Simulation summary

Task: estimate the rVV10 result for Co2VGa (Fm-3m).
Answer: spin moment of cobalt 0.94 μ_B and spin moment of vanadium 0.20 μ_B

Task: estimate the r²SCAN+D3 result for inverse spinel cobalt gallate (Imma).
Answer: spin moment of cobalt 2.52 μ_B